{"compound": "rhombohedral Na₂CaHf₃O₈", "space_group": "R3m, no. 160", "method": "r2SCAN", "energy separation between the two highest valence bands [eV]": 0.01}